Calculated properties

HSE gives monoclinic Ca₄Bi₄O₈IBrCl₂ (#8) a density of 5.764 g/cm³, a mean distance to the nearest neighbour of 2.422 Å, a lattice constant a of 11.37 Å, a lattice constant b of 11.16 Å, a lattice constant c of 6.762 Å and a β of the conventional cell of 109.6 °. OFR2 gives neutral silver on the tin site (site 1 of 2) in tetragonal Ag₁₂GaSn₃ (#123) (cell size N_atoms = 32) a density of states within about 0.4 eV of the Fermi level of 0.313 states/eV per atom.